First-principles data

With r2SCAN, we obtain for MgHo2CaSe4 [I4/mmm] (face: (0 0 1)) (remark: 90% if the elements aren't told apart) a largest {hkl} Wulff area fraction of 59 %.

With r2SCAN, we obtain for Hf3MgN4 [I4/mmm] (remark: 92% if the elements aren't told apart) a largest {hkl} Wulff area fraction of 58 %.

Calculations on Hf3ScRbN5 [R3m] with r2SCAN yield a largest {hkl} Wulff area fraction of 59 %, an elongation of the equilibrium crystal shape of 1 and an equilibrium crystal shape (ECS) sphericity Ψ of 0.67.

Calculations on Re2Mo3Ba3RbCsO20 [C2] with r2SCAN yield a largest {hkl} Wulff area fraction of 72 %.

With r2SCAN, we obtain for Pt3Li [Cmmm] (remark: 62% if the elements aren't told apart) a largest {hkl} Wulff area fraction of 32 %.

With r2SCAN, we obtain for Sc3ZrN4 [Cmmm] (remark: 100% if the elements aren't told apart) a largest {hkl} Wulff area fraction of 67 %.

With r2SCAN, we obtain for YFe5As [P4/nmm] a largest {hkl} Wulff area fraction of 43 %, a flatness of the minimum-surface-energy crystal shape of 1.78, an elongation of the equilibrium crystal shape of 1 and an equilibrium crystal shape (ECS) sphericity Ψ of 0.87.

With r2SCAN+rVV10, we obtain for Ni3CsGe2Si2 [R-3m] a largest {hkl} Wulff area fraction of 83 % and an elongation of the equilibrium crystal shape of 1.

Calculations on Re5In3Rb2O20 [C2] with r2SCAN yield a largest {hkl} Wulff area fraction of 34 % and a flatness of the minimum-surface-energy crystal shape of 1.03.

With r2SCAN+U+rVV10, we obtain for Cu2Si3O7 [Cmc21] a largest {hkl} Wulff area fraction of 78 % and a weighted surface energy of the Wulff shape of 0.52 J/m2.

With r2SCAN+rVV10, we obtain for Fe2BaSe3 [Pm] a largest {hkl} Wulff area fraction of 23 % and an equilibrium crystal shape (ECS) sphericity Ψ of 0.87.

With r2SCAN, we obtain for YNb2C3 [C2/m] (remark: 100% if the elements aren't told apart) a largest {hkl} Wulff area fraction of 67 %.